theta-Al$_2$O$_3$, $\mathrm{Cl_{i}}$ migration, path: the lowest for long-range travel along one line, charge +1 by PBEsol (remark: a rival form or path lies close; not checked against measurements) → migration volume (positive if pressure raises the barrier) -1.0 Å³, slope of the migration barrier with tensile biaxial strain in the (001) plane 46 meV/%, slope of the migration barrier with tensile strain under uniaxial stress along [100] -76 meV/%